{"compound": "monoclinic hafnia", "system": "oxygen divacancy (V(O)–V(O)), charge -3, spin 1/2, on the O site with 4 Hf at a mean 2.20 Å and the O site with 4 Hf at a mean 2.20 Å, about Ci symmetry, nucleus: Hf with 5 O at 2.09 to 2.38 Å, 3.17 Å from the atom with the most spin, mean of 2 alike", "method": "r²SCAN on HSE06 geometries", "net spin on the atom (in its Voronoi cell) [electrons]": 0.119}
{"compound": "4H-silicon carbide", "system": "Co atom occupying a Si lattice site, 4H polytype, charge -1, spin 2, on the hexagonal site of Si, about Cs symmetry, nucleus: Si with 4 C at 1.84 to 1.90 Å, 3.08 Å from the atom with the most spin", "method": "r²SCAN on HSE06 geometries", "remark": "the ground state is unsure", "net spin on the atom (in its Voronoi cell) [electrons]": 0.018}
{"compound": "silicon (Si)", "system": "Te-vacancy complex (Te(Si)–V(Si)), charge +1, spin 1/2, about Cs symmetry, nucleus: Si with 4 Si at 2.35 to 2.36 Å, 3.83 Å from the atom with the most spin, mean of 2 alike", "method": "HSE06", "net spin on the atom (in its Voronoi cell) [electrons]": 0.038, "net s spin on the atom (in its PAW sphere) [electrons]": 0.003, "net p spin on the atom (in its PAW sphere) [electrons]": 0.014, "net d spin on the atom (in its PAW sphere) [electrons]": 0.001}
{"compound": "quartz (silicon dioxide)", "space_group": "P3221", "system": "B–C complex (B(Si)–C(Si)), charge 0, spin 1/2, about C1 symmetry, nucleus: C with 3 O at 1.20 to 1.34 Å, part of the defect, 2.6 Å from the atom with the most spin", "method": "r²SCAN on HSE06 geometries", "net spin on the atom (in its Voronoi cell) [electrons]": 0.000}
{"compound": "β-silicon nitride", "system": "N monovacancy, charge 0, spin 1/2, on the N site with 3 Si at a mean 1.73 Å, about Cs symmetry, nucleus: Si with 3 N at 1.76 to 1.80 Å, 3.02 Å from the atom with the most spin", "method": "r²SCAN on HSE06 geometries", "net spin on the atom (in its Voronoi cell) [electrons]": 0.101}